Computed values

With PBEsol ΔSCF on r2SCAN+rVV10 geometries, we obtain for a surface Al atom (bonded to 3 O, and to O of the adsorbate; 0.4 Å above the adsorbate-free surface's top heavy atom) beside reacted HCOOH (split into CHO2 (on Al) and H (on O)) on clean (0001)-oriented α-Al2O3 surface (coverage 0.73 per nm²) (remark: its calibration, in a metal, may not carry over; other products may be lower) a core-level Al 2p3/2 binding energy (from the vacuum level of the adsorbate-free surface, calibrated to one measured line) of 78.02 eV. With r²SCAN, we obtain for an In atom (bonded to 4 O; to 5 O without the defect; 3.56 Å from the defect) at interstitial H (charge -1; as a hydroxyl; nearest metals In at 2.6 Å, In at 2.6 Å, Ga at 2.6 Å, In at 3.0 Å and In at 3.1 Å) in a-In–Ga–Zn–O with cation ratio In:Ga:Zn = 2:1:1 (remark: such values missed their lab check, which had only other elements; a learned potential made the glass; it may ionize in a larger cell; metals trap two of the electrons, and in HSE06 such forms are almost never as stable as charge +1; includes a lasting rearrangement of the glass) a quadrupole coupling C_Q of ¹¹⁵In of -325 MHz and a field-gradient asymmetry η of 0.15. With r²SCAN, we obtain for a Zn atom (bonded to 4 O; 3.85 Å from the defect) at an O vacancy (charge +2; the missing O was bonded to 1 Ga and 2 Zn; nearest metals Zn at 1.9 Å, Ga at 2.4 Å, Zn at 2.5 Å, Ga at 2.8 Å and Zn at 3.6 Å) in a-In–Ga–Zn–O with cation ratio In:Ga:Zn = 1:3:6 (remark: such values missed their lab check; a learned potential made the glass) a quadrupole coupling C_Q of ⁶⁷Zn of 19.4 MHz and a field-gradient asymmetry η of 0.34. Calculations on the gas-phase ion-pair formation e⁻ + AsH2(SMe) → AsH(SMe)⁺ + H⁻ + e⁻ with r2SCAN-D4//ωB97X-D3(BJ) (remark: not checked against measurements) yield a thermochemical threshold energy at 0 K of 9.70 eV. With r²SCAN, we obtain for InP (space group F-43m) doped with Si to 1.2×10²¹ cm⁻³ (6.25% substitution of P) (periodic array of neutral dopants, at the undoped r2SCAN+rVV10 lattice) (remark: not checked against measurements) a change from spin-orbit coupling in the Fermi level's depth in the band (undoped host with as many holes in rigid bands) of 0.029 eV. Calculations on an O atom (bonded to 3 In and 1 Zn at 2.00 to 2.22 Å) in amorphous In-Ga-Zn oxide (In:Ga:Zn = 5:1:3) (defect-free, quenched sample 2) with r²SCAN (remark: such values missed their lab check; a learned potential made the glass; the sign means little, as η is near 1) yield a quadrupole coupling C_Q of ¹⁷O of -2.31 MHz and a field-gradient asymmetry η of 0.92. Calculations on the gas-phase reaction Al(C2H5)2I → Al(C2H5)I + C2H5 with optB88-vdW//PBE0-D3(BJ) (remark: not checked against measurements) yield a reaction enthalpy at 298 K of 290.9 kJ/mol. Calculations on one H2O molecule in amorphous SiBCN with 8% H (modelled as Si28B24N54C8H10) (at one cell's bottleneck, centred 1.7 Å from the nearest atom of the undisturbed glass, closest contact O to B 1.63 Å) with PBE0-D3(BJ) on r2SCAN+rVV10 geometries (remark: not checked against measurements; the glass is a bond-switching model; for the intact gas, which may also react with the glass; the gas only turns or shifts at the saddle) yield a barrier to permeation (highest point of the easiest path through the glass, relative to the free gas) of 0.18 eV and a barrier to diffusion (highest point of the easiest path through the glass, relative to the lowest site) of 1.37 eV. With r2SCAN+rVV10 on r2SCAN geometries, we obtain for the recoil ejection of Mo from the surface of (110)-oriented molybdenum with 4.8 × 10¹⁴ hydrogen atoms/cm² added to its bare surface (kick along the outward normal to the Mo atom, which has 10 Mo-Mo and 2 Mo-H bonds to the surface and lies 1.10 Å below the highest atom, 0.84 nm² cell at 0 K) (remark: the same calculation in r2SCAN missed its lab check on differences between elements' cohesive energies) a frozen-atom removal energy (to take neutral Mo far away with every atom frozen) of 7.88 eV. Calculations on an ordered monolayer of the thiol C8H18S (R-SH → RS* + H*, R = octyl, H* on a surface anion) on bare (111) surface of Cu2O (3.23 molecules per nm², 1 per cell) with rev-vdW-DF2 (remark: this kind of calculation missed its lab check; such changes were mostly too negative; a non-stoichiometric surface may be more stable; includes a rearrangement of the surface) yield a change in work function on coating (the step in the vacuum level, with no band bending) of -1.29 eV. With transition-state theory on r2SCAN+rVV10, we obtain for the reaction AlHMe2 → AlMe2* + H* (AlHMe2 = hydridodimethylaluminium) on bare TiN(100) slab (1.16 nm² cell, gas at 10 Pa) (remark: this method missed its lab check on sticking probabilities; a structure isn't fully relaxed; the product can fall back, so it assumes a further step that takes 1 s; with estimated vibrations) a log10 of the net rate per site in s⁻¹, ignoring competing reactions (150 °C) of -17.3, a log10 of the net rate per site in s⁻¹, ignoring competing reactions (250 °C) of -14.1, a log10 of the net rate per site in s⁻¹, ignoring competing reactions (350 °C) of -12.0 and a log10 of the net rate per site in s⁻¹, ignoring competing reactions (450 °C) of -10.4. Calculations on SiHCl3* → SiHCl2* + Cl* on the Si-terminated TaSi2(10-12) surface with RPBE//rev-vdW-DF2 (remark: not checked against measurements) yield a reaction energy (each species adsorbed separately) of -0.50 eV. Calculations on the reaction Sc-O + H2O → Sc-OH + H-O of one molecule with one Sc-O bond in vitreous Sc2O3 (mean over 2 typical bonds) with r2SCAN on r2SCAN+rVV10 geometries (remark: barely checked against measurements; a learned potential made the glass; probably about 0.2 eV too low, to judge by coupled cluster on molecules; the search is unsure in glasses with a metal; many such bonds gave no path; the molecule may have easier ways to react; at some sites the attacked bond doesn't fully break; at some sites a higher saddle may lie on the way) yield a transition-state energy (relative to the free gas and the empty glass) of 1.86 eV. With PBEsol on HSE06 geometries, we obtain for the vacancy–vacancy complex (V(C)–V(Si)) in 3C-silicon carbide (3C polytype, charge -1, spin 1/2, about Cs symmetry, nucleus: C with 4 Si at 1.88 to 1.91 Å, 2.94 Å from the atom with the most spin, mean of 2 alike) an isotropic ¹³C hyperfine coupling a of 12.0 MHz, an axial ¹³C hyperfine coupling b (A∥ = a + 2b) of 3.59 MHz and a net spin on the atom (in its Voronoi cell) of 0.034 electrons. With r2SCAN+rVV10, we obtain for the reaction Si-O + H2O → Si-OH + H-O of one molecule with one Si-O bond in vitreous Y2Si2O7 (at one 1.64 Å bond picked as typical, with the attacked Si bonded to 4 O, and the leaving O to 1 Si and 2 Y at angles of 97° and 124° to the bond, with the molecule beside it, before it reacts) (remark: a learned potential made the glass; other bonds change too) a distance from the attacked Si to the leaving O of 1.67 Å, a distance from the attacked Si to the molecule's O of 3.30 Å, a distance from the molecule's O to the transferred H of 1.01 Å and a distance from the leaving O to the transferred H of 1.48 Å. Calculations on an O atom (neighbours Zn at 1.89 Å (which has 4 O), Zn at 1.96 Å (4 O), In at 2.05 Å (4 O), In at 2.62 Å (6 O); 1.84 Å from the defect) at an O vacancy (charge +2; the missing O was bonded to 2 In, 1 Ga and 1 Zn; nearest metals Zn at 2.0 Å, In at 2.2 Å, Ga at 2.3 Å, In at 2.6 Å and Zn at 3.1 Å) in amorphous In-Ga-Zn oxide (In:Ga:Zn = 4:2:3) (1 eV broadening, energy scale calibrated to ZnO's measured peak) with LAK with a full core hole on r2SCAN geometries (remark: not checked against measurements; a learned potential made the glass) yield a peak cross-section of the O K-edge absorption (1st of 3 peaks) of 0.95 Mb, a peak cross-section of the O K-edge absorption (2nd of 3 peaks) of 0.90 Mb and a peak cross-section of the O K-edge absorption (3rd of 3 peaks) of 0.55 Mb.